Computed values

## C, atomically thin sheet, in-plane uniaxial ε = +0.5%, ⊥ shortest lattice translation
AIREBO (force field) results
frequency of the lowest Γ-point optical mode (negative values denote imaginary frequencies): 512.6 cm⁻¹

## Ru3Cu2NiAl6 (space group Cmmm), -3.6% uniaxial strain along [010]
PET-MAD-S 1.6 (machine-learned potential) results
ΔE vs. the undeformed cell: 16.20 meV atom⁻¹
uniaxial normal stress (compression negative): -11.45 GPa

## BiGa4AlN6 (space group P3m1, no. 156)
DFT-r2SCAN results
remark: doubtful
DOS near EF (about ±0.4 eV): 0.206 states/eV per atom

## YCo4Sb2 (space group P42/mnm)
DFT-PBE results
volume: 16.3 Å³/atom

## Ca3GaN3 (space group P4/mmm, no. 123)
DFT-PBEsol results
E_form: -0.82 eV per atom

## Y2LuScO6 (space group P-6m2, no. 187)
SCAN results
volume: 14.0 Å³/atom

## LaPb2TaO6 (space group C2/m, no. 12), +3% isotropic strain within the (001) plane
DFT-PBEsol results
electron effective mass m*: 0.35 m0

## Zr2CN (space group R-3m, no. 166)
DFT-r2SCAN results
DOS near EF (about ±0.2 eV): 0.241 states/eV per atom
average Fermi velocity: 8.503 10⁵ m/s